DFT results

| compound | space group | case | theory | remark | result |
|---|---|---|---|---|---|
| In3Sn | P4/mmm | Ga substituting for Sn, 1 in 8 | PBEsol | doubtful: the cells may differ in a second way, such as a distortion that only some of them made, so their differences needn't come from the stated change | a 4.868 Å; cell parameter along the c axis 4.306 Å |
| Hf1 Mo1 Zn1 Zr1(110) | No. 99 | 9.5 Å thick layer | HSE06 | doubtful: it includes the strain energy of another functional's geometry | surface energy σ 2.05 J m⁻² |
| Co3 Ni1 Pt4 | No. 139 | neutral Co vacancy defect (VCo) (next to 4 Ni and 8 Pt), cell size N_atoms = 32 | r2SCAN | - | average DOS within approximately ±0.4 eV of the Fermi level 0.817 states/eV per atom; spin polarization ratio near the Fermi energy -59.30 %; total magnetic moment per cell 32.84 μ_B; maximum local spin moment 2.251 μ_B |
| C5 Si7 | No. 6 | neutral Si vacancy defect (VSi) (site 7 of 7), cell size N_atoms = 24 | r2SCAN | - | mean outward NN displacement Δr around the defect -0.159 Å; largest host-atom relaxation distance 0.629 Å |
| Al5 As6 Ga3 P2 | No. 160 | neutral Ga vacancy defect (VGa) (site 1 of 3), cell size N_atoms = 48 | HSE06 | doubtful: a missing or small moment may come from starting with too little spin, or none | calculated width of the largest electronic gap close to EF 0.710 eV; calculated energy gap between occupied and unoccupied states 0.000 eV |
| barium metaniobate | No. 12 | neutral Ba interstitial (Ba(i)), vs. pure elements, 27 atoms/cell | r²SCAN+D3(BJ) | doubtful: it includes the strain energy of another functional's geometry | formation energy E_f 0.17 eV |
| Cd4Zn3SeTe6 | R3m | Sb substituting for Te (site 3 of 6), 1 in 18 | r²SCAN+rVV10 | doubtful: the moment doesn't fit the electron count, so bands are partly filled on this k-mesh | total magnetic moment per cell 0.556 μ_B; maximum local spin moment 0.109 μ_B |
| S3 Se5 Ta2 W2 | No. 6 | neutral Ta vacancy defect (VTa) (site 1 of 2), vs. pure elements, 24 atoms/cell | HSE06+D3(BJ) | doubtful: it includes the strain energy of another functional's geometry | formation energy E_f 4.94 eV |
| FeCo5Zn2 | I4/mmm | (100) surface, 7.9 Å film | r2SCAN | - | average DOS within approximately ±0.2 eV of the Fermi level 0.743 states/eV per atom; spin polarization ratio near the Fermi energy -53.24 %; maximum local spin moment 3.043 μ_B |
| In1 O4 Ru1(001) | No. 13 | 10.4 Å thick layer | PBEsol | not the ground state; doubtful | work function 5.54 eV |
| Cd3 Pb1 Se2 Te2 | No. 8 | As incorporated on the Te sublattice (AsTe) (next to 4 Cd), site fraction 1/8 | LDA | doubtful: it includes the strain energy of another functional's geometry | energy of substitution 1.17 eV |
| Fe3 Mn1 Ni1 | No. 107 | - | PBEsol | - | a 2.781 Å; cell parameter along the c axis 14.01 Å; D_calc 8.618 g/cm³; nearest-neighbor distance averaged over all atoms 2.404 Å; shortest interatomic distance 2.390 Å |